Crystal, Case, Theory, Length of the defect's C-C bond [Å]
h-BN, "C at the N position neighboring C at the B position, at the measured lattice, charge 0, C2v symmetry", RPBE, 1.376